With DFT-r2SCAN, we obtain for a Zn atom (bonded to 4 O; to 3 O without the defect; 2.66 Å from the defect) at interstitial H (charge +1; as a hydroxyl; nearest metals Zn at 2.7 Å, Zn at 2.7 Å, Zn at 2.7 Å, Zn at 3.5 Å and In at 3.8 Å) in amorphous InGaZnO4 of low density (5.24 g/cm³) (remark: not checked against measurements; a learned potential made the glass; without the cell's charged background, about 0.2 eV higher per unit of positive charge; with the core hole its sign may differ) an initial-state zinc 1s core-electron binding energy minus its mean value in the film without defects of 0.40 eV and a defect-induced initial-state shift in the Zn 1s binding energy of the same atom of 0.20 eV.